{"formula": "monoclinic RuSe3O9", "sg": "Cc", "xc": "r²SCAN", "magnetization M [μB per atom]": 0.00}
{"formula": "orthorhombic SnLa3O6", "sg": "Cmc21", "xc": "HSE", "calculated band gap with SOC [eV]": 0.00}